DFT results

Ir_5 adsorbed on TMS-functionalized α-cristobalite SiO2(101) (2.4 O-TMS and 2.4 OH groups per nm²), best structure from the search, no reaction with the substrate | rev-vdW-DF2 (remark: the same calculation in r2SCAN+rVV10 missed its lab check; may include a change of the surface itself; an atom lies within the surface; rests on an intact structure that is metastable against reacting with the surface; a cluster reacted with the surface in this method; the flat form isn't level) | island binding energy per atom with respect to well-separated adatoms (> 0 if bound) 2.33 eV | ΔE for detaching one adatom to infinite separation on the surface 3.02 eV | E_form per atom (vs. bulk metal) 3.41 eV | binding energy per atom relative to free atoms (positive = bound) 4.30 eV | splitting energy into 3-atom + 2-atom adsorbed clusters 3.97 eV
2-atom In cluster on the bare GaN(10-10) surface, best structure from the search, no reaction with the substrate | rev-vdW-DF2 (remark: the same calculation in r2SCAN+rVV10 missed its lab check) | island binding energy per atom with respect to well-separated adatoms (> 0 if bound) 0.07 eV | ΔE for detaching one adatom to infinite separation on the surface 0.15 eV | binding energy per atom relative to free atoms (positive = bound) 2.22 eV
cluster of 4 Al atoms on Si(111) with each top Si atom bonded to one CH3, best structure from the search, no reaction with the substrate | PBEsol (remark: the same calculation in r2SCAN+rVV10 missed its lab check) | island binding energy per atom with respect to well-separated adatoms (> 0 if bound) 1.55 eV | ΔE for detaching one adatom to infinite separation on the surface 2.33 eV | E_form per atom (vs. bulk metal) 2.01 eV | binding energy per atom relative to free atoms (positive = bound) 1.80 eV | splitting energy into 2-atom + 2-atom adsorbed clusters 3.01 eV
a 6-atom Ru cluster on Rh(111), lowest form found, unreacted with the surface | RPBE (remark: the same calculation in r2SCAN+rVV10 missed its lab check) | island binding energy per atom with respect to well-separated adatoms (> 0 if bound) 0.89 eV | ΔE for detaching one adatom to infinite separation on the surface 1.36 eV | E_form per atom (vs. bulk metal) 1.10 eV | binding energy per atom relative to free atoms (positive = bound) 4.87 eV | splitting energy into 4-atom + 2-atom adsorbed clusters 1.55 eV | splitting energy into 3-atom + 3-atom adsorbed clusters 1.74 eV
a 5-atom Fe cluster on bare TiN(100), lowest form found, unreacted with the surface | r2SCAN+rVV10 (remark: this method missed its lab check; its magnetic state differs between methods) | island binding energy per atom with respect to well-separated adatoms (> 0 if bound) 0.91 eV | ΔE for detaching one adatom to infinite separation on the surface 1.30 eV | E_form per atom (vs. bulk metal) 1.39 eV | binding energy per atom relative to free atoms (positive = bound) 3.49 eV | splitting energy into 3-atom + 2-atom adsorbed clusters 2.50 eV
6-atom nickel cluster supported on hydroxylated α-Al2O3(0001) bearing 15.3 bridging OH per square nanometre, best structure from the search, no reaction with the substrate | PBEsol (remark: the same calculation in r2SCAN+rVV10 missed its lab check; the program warned about an electronic state; a cluster changed between flat and heaped in this method; the flat form isn't level) | island binding energy per atom with respect to well-separated adatoms (> 0 if bound) 1.81 eV | E_form per atom (vs. bulk metal) 2.16 eV | binding energy per atom relative to free atoms (positive = bound) 3.30 eV | splitting energy into 4-atom + 2-atom adsorbed clusters 2.88 eV | splitting energy into 3-atom + 3-atom adsorbed clusters 3.40 eV
4-atom Ir cluster on the Cu(111) surface, best structure from the search, no reaction with the substrate | PBEsol (remark: the same calculation in r2SCAN+rVV10 missed its lab check; a larger cell may hold a lower, longer shape) | island binding energy per atom with respect to well-separated adatoms (> 0 if bound) 1.49 eV | ΔE for detaching one adatom to infinite separation on the surface 2.49 eV | E_form per atom (vs. bulk metal) 1.99 eV | binding energy per atom relative to free atoms (positive = bound) 6.39 eV | splitting energy into 2-atom + 2-atom adsorbed clusters 2.88 eV
a 4-atom W cluster on monolayer h-BN, lowest form found, unreacted with the surface | HSE06+D3(BJ)//r2SCAN+rVV10 (remark: the same calculation in r2SCAN+rVV10 missed its lab check; the flat form isn't level) | island binding energy per atom with respect to well-separated adatoms (> 0 if bound) 3.07 eV | binding energy per atom relative to free atoms (positive = bound) 3.51 eV | splitting energy into 2-atom + 2-atom adsorbed clusters 5.34 eV
a 4-atom Ti cluster on a free monolayer of MoS2, with one top S in 16 missing, lowest form found, unreacted with the surface | rev-vdW-DF2 (remark: the same calculation in r2SCAN+rVV10 missed its lab check; each separated part has a vacancy of its own; rests on an intact structure that is metastable against reacting with the surface; the flat form isn't level) | island binding energy per atom with respect to well-separated adatoms (> 0 if bound) -1.19 eV | ΔE for detaching one adatom to infinite separation on the surface -0.79 eV | splitting energy into 2-atom + 2-atom adsorbed clusters -0.40 eV
4-atom Pd cluster on the Ta(110) surface, best structure from the search, no reaction with the substrate | r2SCAN+rVV10 (remark: this method missed its lab check) | island binding energy per atom with respect to well-separated adatoms (> 0 if bound) 0.04 eV | ΔE for detaching one adatom to infinite separation on the surface 0.10 eV | binding energy per atom relative to free atoms (positive = bound) 5.51 eV | splitting energy into 2-atom + 2-atom adsorbed clusters 0.16 eV
cluster of 4 Ta atoms on the clean (100) surface of distorted cubic TaN, best structure from the search, no reaction with the substrate | r2SCAN+rVV10 (remark: this method missed its lab check; rests on an intact structure that is metastable against reacting with the surface; the slab's magnetism may be an artefact; a soft, vacancy-free slab, unlike the real crystal) | island binding energy per atom with respect to well-separated adatoms (> 0 if bound) 1.69 eV | E_form per atom (vs. bulk metal) 1.52 eV | binding energy per atom relative to free atoms (positive = bound) 6.79 eV | splitting energy into 2-atom + 2-atom adsorbed clusters 3.10 eV
5-atom W cluster on bare β-Mo2N(001), best structure from the search, no reaction with the substrate | PBEsol (remark: the same calculation in r2SCAN+rVV10 missed its lab check; rests on an intact structure that is metastable against reacting with the surface) | island binding energy per atom with respect to well-separated adatoms (> 0 if bound) 0.90 eV | ΔE for detaching one adatom to infinite separation on the surface 1.14 eV | E_form per atom (vs. bulk metal) 1.87 eV | binding energy per atom relative to free atoms (positive = bound) 7.27 eV | splitting energy into 3-atom + 2-atom adsorbed clusters 2.37 eV
a 3-atom W cluster on Pt(111), lowest form found, unreacted with the surface | RPBE (remark: the same calculation in r2SCAN+rVV10 missed its lab check) | island binding energy per atom with respect to well-separated adatoms (> 0 if bound) 0.23 eV | ΔE for detaching one adatom to infinite separation on the surface 1.02 eV | E_form per atom (vs. bulk metal) 1.53 eV | binding energy per atom relative to free atoms (positive = bound) 6.12 eV
5-atom In cluster on the Ru(0001) surface, best structure from the search, no reaction with the substrate | RPBE (remark: the same calculation in r2SCAN+rVV10 missed its lab check; a larger cell may hold a lower, longer shape) | island binding energy per atom with respect to well-separated adatoms (> 0 if bound) 0.04 eV | ΔE for detaching one adatom to infinite separation on the surface 0.07 eV | binding energy per atom relative to free atoms (positive = bound) 2.74 eV | splitting energy into 3-atom + 2-atom adsorbed clusters 0.07 eV
6-atom Al cluster on the bare GaAs(110) surface, best structure from the search, no reaction with the substrate | rev-vdW-DF2 (remark: the same calculation in r2SCAN+rVV10 missed its lab check; the flat form isn't level) | island binding energy per atom with respect to well-separated adatoms (> 0 if bound) 0.65 eV | E_form per atom (vs. bulk metal) 0.53 eV | binding energy per atom relative to free atoms (positive = bound) 2.81 eV | splitting energy into 4-atom + 2-atom adsorbed clusters 1.07 eV | splitting energy into 3-atom + 3-atom adsorbed clusters 1.37 eV
5-atom Mn cluster on the bare AlN(10-10) surface, best structure from the search, no reaction with the substrate | rev-vdW-DF2 (remark: the same calculation in r2SCAN+rVV10 missed its lab check) | island binding energy per atom with respect to well-separated adatoms (> 0 if bound) 0.60 eV | ΔE for detaching one adatom to infinite separation on the surface 1.25 eV | binding energy per atom relative to free atoms (positive = bound) 2.70 eV | splitting energy into 3-atom + 2-atom adsorbed clusters 1.44 eV